Within PBEsol, IrPdSi2 (Pmn2_1) is found to have a softest optical mode frequency at q = 0 (negative if unstable) of 94.80 cm⁻¹, an electron-phonon coupling parameter of 0.488 and a 300 K electron mean free path of 4.803 nm.

Al2GaInN4 (P-42m) ((110)-plane biaxial strain: +2.4%) was studied in r²SCAN, where its softest optical mode frequency at q = 0 (negative if unstable) equals 164.9 cm⁻¹, its orientation-averaged phonon thermal conductivity at room temperature equals 72.29 W m⁻¹ K⁻¹, its lattice thermal conductivity perpendicular to the c axis at room temperature equals 78.34 W m⁻¹ K⁻¹, its c-axis lattice thermal conductivity at room temperature equals 60.18 W m⁻¹ K⁻¹ and its direction-averaged lattice contribution to the thermal conductivity at room temperature with every element isotopically pure equals 73.47 W m⁻¹ K⁻¹.

Ga2O7Si2 (C2/m) (lattice fixed to that of Al2Si2O7) was studied in PBEsol, where its softest optical mode frequency at q = 0 (negative if unstable) equals -114.2 cm⁻¹, its one-third of the trace of the high-frequency dielectric tensor equals 3.413 and its n∞ (orientational average) equals 1.847.

Within r²SCAN, β-Cu2HgI4 ([001] axis strained uniaxially by -3%) is found to have a softest optical mode frequency at q = 0 (negative if unstable) of 37.18 cm⁻¹.

AgEuFSe (P4/nmm) (+3% uniaxial deformation along [110], cell otherwise fixed) was studied in PET-OMat-S (machine-learned potential), where its softest optical mode frequency at q = 0 (negative if unstable) equals 31.47 cm⁻¹.

Ga4In (C2/m) was studied in r²SCAN, where its softest optical mode frequency at q = 0 (negative if unstable) equals 47.08 cm⁻¹.

Within PBEsol, Pb6SSe5 (C2/m) is found to have a softest optical mode frequency at q = 0 (negative if unstable) of 38.58 cm⁻¹.

Within PBEsol, Ge2PbSi (Pmm2) (remark: metallic, and in good metals electrons carry most of the heat; the lattice part leaves out scattering by electrons, so may be too high) is found to have a softest optical mode frequency at q = 0 (negative if unstable) of 48.20 cm⁻¹, an orientation-averaged phonon thermal conductivity at room temperature of 17.56 W m⁻¹ K⁻¹ and a direction-averaged lattice contribution to the thermal conductivity at room temperature with every element isotopically pure of 18.40 W m⁻¹ K⁻¹.

Within LDA, F6NiW (R-3) is found to have a softest optical mode frequency at q = 0 (negative if unstable) of 148.5 cm⁻¹.

Within r²SCAN, Cr4N (Cmmm) (at 7.5 GPa) (remark: doubtful) is found to have a softest optical mode frequency at q = 0 (negative if unstable) of -82.71 cm⁻¹.

Within HSE06, BeHg3S2Se2 (Fmm2) ((001)-plane biaxial strain: +1%) is found to have a softest optical mode frequency at q = 0 (negative if unstable) of 27.56 cm⁻¹.

S2Se4W2Zr (P-3m1) was studied in optB88-vdW, where its softest optical mode frequency at q = 0 (negative if unstable) equals 20.15 cm⁻¹.